Formula; Method; Remark; log10 k_fwd (s⁻¹) at 200 °C; log10 k_fwd (s⁻¹) at 300 °C; log10 k_fwd (s⁻¹) at 400 °C; Base-10 logarithm of the per-site reverse rate constant in s⁻¹ at 300 °C and unit coverages
CCHCHCC(C)O* → CHCHCC(C)O* + C* on Ir(211); harmonic transition-state theory on r2SCAN+rVV10//rev-vdW-DF2; the same calculation in rev-vdW-DF2 missed its lab check on barriers; 1.1; 3.3; 4.8; 1.9